{"formula": "Ba2Ir3RhGa10", "sg": "Cm", "xc": "HSE06", "remark": "doubtful: the cell and its end members may not have kept one structure", "energy of mixing from BaIr2Ga5 and BaRh2Ga5 in the Immm structure [meV/atom]": -0.195}